Simulation summary

Calculations on rhombohedral Na4SrF6 (space group R-3c) with r²SCAN shifted to the HSE06 gap yield a refractive index extrapolated to infinite wavelength of 1.31, an ε_inf of 1.71, a 589 nm refractive index of 1.31, a Δn(λ → ∞) of 0.015, a birefringence at 589 nm of 0.016 and an Abbe no. of 79. Calculations on K3YU2O9 (space group P-3m1) with r²SCAN shifted to the HSE06 gap + SOC yield a refractive index extrapolated to infinite wavelength of 1.97, an ε_inf of 3.89, a 589 nm refractive index of 2.03, a Δn(λ → ∞) of 0.006, a birefringence at 589 nm of 0.008 and an Abbe no. of 23. With r²SCAN shifted to the HSE06 gap, we obtain for tetragonal K2AuPuO6 (space group I4/mmm) a refractive index extrapolated to infinite wavelength of 2.51, an ε_inf of 6.31, a 589 nm refractive index of 3.24, a Δn(λ → ∞) of 0.666, a birefringence at 589 nm of 1.585 and an absorption threshold for vertical transitions at α = 1 μm⁻¹ of 1.92 eV. Calculations on LuTiO3 perovskite with r²SCAN+U shifted to the HSE06 gap yield a refractive index extrapolated to infinite wavelength of 2.22, an ε_inf of 4.95, a 589 nm refractive index of 2.42, a Δn(λ → ∞) of 0.110, a birefringence at 589 nm of 0.233 and an absorption threshold for vertical transitions at α = 1 μm⁻¹ of 2.47 eV. With r²SCAN+rVV10 shifted to the HSE06 gap, we obtain for Cs2Sn2Se3 (space group P-1) a refractive index extrapolated to infinite wavelength of 2.54, an ε_inf of 6.48, a 589 nm refractive index of 3.13, a Δn(λ → ∞) of 0.412, a birefringence at 589 nm of 0.985 and an absorption threshold for vertical transitions at α = 1 μm⁻¹ of 1.91 eV. With r²SCAN shifted to the HSE06 gap, we obtain for monoclinic Sr2HoOsO6 (space group C2/m) a refractive index extrapolated to infinite wavelength of 2.15, an ε_inf of 4.61, a 589 nm refractive index of 2.27, a Δn(λ → ∞) of 0.049, a birefringence at 589 nm of 0.093 and an absorption threshold for vertical transitions at α = 1 μm⁻¹ of 2.84 eV. With r²SCAN+rVV10 shifted to the HSE06 gap, we obtain for monoclinic C15H14N4O (space group P2_1) a refractive index extrapolated to infinite wavelength of 1.83, an ε_inf of 3.33, a 589 nm refractive index of 1.92, a Δn(λ → ∞) of 0.367, a birefringence at 589 nm of 0.499 and an Abbe no. of 9.5. Calculations on tetragonal ScSnO2F (space group P4mm) with r²SCAN shifted to the HSE06 gap yield a refractive index extrapolated to infinite wavelength of 2.09, an ε_inf of 4.35, a 589 nm refractive index of 2.16, a Δn(λ → ∞) of 0.083, a birefringence at 589 nm of 0.071 and an Abbe no. of 19. With r²SCAN+rVV10 shifted to the HSE06 gap, we obtain for monoclinic Tl4S3 (space group P2_1/c) a refractive index extrapolated to infinite wavelength of 3.18, an ε_inf of 10.1, a 589 nm refractive index of 3.77, a Δn(λ → ∞) of 0.194, a birefringence at 589 nm of 0.333 and an absorption threshold for vertical transitions at α = 1 μm⁻¹ of 1.42 eV. With r²SCAN shifted to the HSE06 gap, we obtain for rhombohedral LiAcMn2H8 (space group R-3) a refractive index extrapolated to infinite wavelength of 2.49, an ε_inf of 6.22, a 589 nm refractive index of 2.80, a Δn(λ → ∞) of 0.038, a birefringence at 589 nm of 0.006 and an absorption threshold for vertical transitions at α = 1 μm⁻¹ of 2.34 eV. Calculations on rhombohedral CaRu(BO3)2 (space group R-3) with r²SCAN shifted to the HSE06 gap yield a refractive index extrapolated to infinite wavelength of 2.02, an ε_inf of 4.08, a 589 nm refractive index of 2.19, a Δn(λ → ∞) of 0.201, a birefringence at 589 nm of 0.329 and an absorption threshold for vertical transitions at α = 1 μm⁻¹ of 2.21 eV. Calculations on Sc2S3 (space group P-1) with r²SCAN shifted to the HSE06 gap yield a refractive index extrapolated to infinite wavelength of 2.59, an ε_inf of 6.71, a 589 nm refractive index of 2.83, a Δn(λ → ∞) of 0.051, a birefringence at 589 nm of 0.058 and an absorption threshold for vertical transitions at α = 1 μm⁻¹ of 2.88 eV. Calculations on Sr2MgAs2 (space group Cmc21) with r²SCAN+rVV10 shifted to the HSE06 gap yield a refractive index extrapolated to infinite wavelength of 2.76, an ε_inf of 7.59, a 589 nm refractive index of 3.28, a Δn(λ → ∞) of 0.027, a birefringence at 589 nm of 0.139 and an absorption threshold for vertical transitions at α = 1 μm⁻¹ of 1.99 eV. With r²SCAN shifted to the HSE06 gap, we obtain for Ca3Ga2As4 (space group Pnnm) a refractive index extrapolated to infinite wavelength of 3.19, an ε_inf of 10.2, a 589 nm refractive index of 3.61, a Δn(λ → ∞) of 0.135, a birefringence at 589 nm of 0.318 and an absorption threshold for vertical transitions at α = 1 μm⁻¹ of 0.96 eV. Calculations on C30H32N6O2 (space group P-1) with r²SCAN+rVV10 shifted to the HSE06 gap yield a refractive index extrapolated to infinite wavelength of 1.79, an ε_inf of 3.21, a 589 nm refractive index of 1.85, a Δn(λ → ∞) of 0.400, a birefringence at 589 nm of 0.472 and an Abbe no. of 18. Calculations on monoclinic LaAc2NpO8 (space group P2/m) with r²SCAN shifted to the HSE06 gap yield a refractive index extrapolated to infinite wavelength of 2.29, an ε_inf of 5.24, a 589 nm refractive index of 2.48, a Δn(λ → ∞) of 0.155, a birefringence at 589 nm of 0.149 and an absorption threshold for vertical transitions at α = 1 μm⁻¹ of 2.44 eV. Calculations on orthorhombic Ge(PO4)F (space group Pnma) with r²SCAN shifted to the HSE06 gap yield a refractive index extrapolated to infinite wavelength of 1.64, an ε_inf of 2.69, a 589 nm refractive index of 1.65, a Δn(λ → ∞) of 0.038, a birefringence at 589 nm of 0.042 and an Abbe no. of 76. With r²SCAN+U+rVV10 shifted to the HSE06 gap, we obtain for monoclinic NiSeO3 (space group C2/m) a refractive index extrapolated to infinite wavelength of 1.94, an ε_inf of 3.78, a 589 nm refractive index of 1.99, a Δn(λ → ∞) of 0.218, a birefringence at 589 nm of 0.235 and an Abbe no. of 30. Calculations on tetragonal SrAgZn2F8 (space group I-4) with r²SCAN shifted to the HSE06 gap yield a refractive index extrapolated to infinite wavelength of 1.65, an ε_inf of 2.71, a 589 nm refractive index of 1.79, a Δn(λ → ∞) of 0.071, a birefringence at 589 nm of 0.119 and an absorption threshold for vertical transitions at α = 1 μm⁻¹ of 2.31 eV. With r²SCAN shifted to the HSE06 gap + SOC, we obtain for rhombohedral Rb6CaI8 (space group R-3) a refractive index extrapolated to infinite wavelength of 1.77, an ε_inf of 3.12, a 589 nm refractive index of 1.81, a Δn(λ → ∞) of 0.004, a birefringence at 589 nm of 0.005 and an Abbe no. of 25. With r²SCAN shifted to the HSE06 gap, we obtain for trigonal NaTl3W2O8 (space group P-3m1) a refractive index extrapolated to infinite wavelength of 2.03, an ε_inf of 4.13, a 589 nm refractive index of 2.09, a Δn(λ → ∞) of 0.042, a birefringence at 589 nm of 0.045 and an Abbe no. of 26. Calculations on monoclinic C4H5AgN2 (space group P2_1/c) with r²SCAN+rVV10 shifted to the HSE06 gap yield a refractive index extrapolated to infinite wavelength of 1.85, an ε_inf of 3.42, a 589 nm refractive index of 1.89, a Δn(λ → ∞) of 0.183, a birefringence at 589 nm of 0.193 and an Abbe no. of 28. With r²SCAN+rVV10 shifted to the HSE06 gap, we obtain for C8H16Cl2O2Pt (space group C2/c) a refractive index extrapolated to infinite wavelength of 1.72, an ε_inf of 2.97, a 589 nm refractive index of 1.76, a Δn(λ → ∞) of 0.112, a birefringence at 589 nm of 0.128 and an Abbe no. of 32. Calculations on tetragonal CsCoBr4 (space group I4_122) with r²SCAN+U+rVV10 shifted to the HSE06 gap yield a refractive index extrapolated to infinite wavelength of 1.79, an ε_inf of 3.20, a 589 nm refractive index of 2.06, a Δn(λ → ∞) of 0.039, a birefringence at 589 nm of 0.219 and an absorption threshold for vertical transitions at α = 1 μm⁻¹ of 2.30 eV. With r²SCAN+rVV10 shifted to the HSE06 gap, we obtain for orthorhombic RbAgMgSe2 (space group Cmme) a refractive index extrapolated to infinite wavelength of 2.19, an ε_inf of 4.81, a 589 nm refractive index of 2.31, a Δn(λ → ∞) of 0.030, a birefringence at 589 nm of 0.034 and an Abbe no. of 13. With r²SCAN+U shifted to the HSE06 gap, we obtain for monoclinic CrO(PO4) (space group Cc) a refractive index extrapolated to infinite wavelength of 2.02, an ε_inf of 4.06, a 589 nm refractive index of 2.09, a Δn(λ → ∞) of 0.137, a birefringence at 589 nm of 0.149 and an Abbe no. of 16. Calculations on monoclinic TlPb2LaBr8 (space group P2/m) with r²SCAN+rVV10 shifted to the HSE06 gap yield a refractive index extrapolated to infinite wavelength of 2.05, an ε_inf of 4.21, a 589 nm refractive index of 2.14, a Δn(λ → ∞) of 0.055, a birefringence at 589 nm of 0.057 and an Abbe no. of 16. Calculations on tetragonal Ba2CrMoO6 (space group I4/mmm) with r²SCAN+U shifted to the HSE06 gap yield a refractive index extrapolated to infinite wavelength of 2.42, an ε_inf of 5.87, a 589 nm refractive index of 2.62, a Δn(λ → ∞) of 0.130, a birefringence at 589 nm of 0.223 and an absorption threshold for vertical transitions at α = 1 μm⁻¹ of 2.85 eV. Calculations on C22H16N2O2 (space group P-1) with r²SCAN+rVV10 shifted to the HSE06 gap yield a refractive index extrapolated to infinite wavelength of 2.06, an ε_inf of 4.26, a 589 nm refractive index of 2.60, a Δn(λ → ∞) of 0.814, a birefringence at 589 nm of 1.702 and an absorption threshold for vertical transitions at α = 1 μm⁻¹ of 1.99 eV. Calculations on CsNa2TlCl6 (space group R3) with r²SCAN+rVV10 shifted to the HSE06 gap yield a refractive index extrapolated to infinite wavelength of 1.76, an ε_inf of 3.09, a 589 nm refractive index of 1.81, a Δn(λ → ∞) of 0.003, a birefringence at 589 nm of 0.003 and an Abbe no. of 18. With r²SCAN shifted to the HSE06 gap, we obtain for Cu4GeS4 (space group P21/c) a refractive index extrapolated to infinite wavelength of 2.92, an ε_inf of 8.52, a 589 nm refractive index of 3.24, a Δn(λ → ∞) of 0.044, a birefringence at 589 nm of 0.137 and an absorption threshold for vertical transitions at α = 1 μm⁻¹ of 1.45 eV. With r²SCAN+rVV10 shifted to the HSE06 gap, we obtain for C4H4ClN3 (space group P21/c) a refractive index extrapolated to infinite wavelength of 1.85, an ε_inf of 3.43, a 589 nm refractive index of 1.91, a Δn(λ → ∞) of 0.389, a birefringence at 589 nm of 0.442 and an Abbe no. of 17.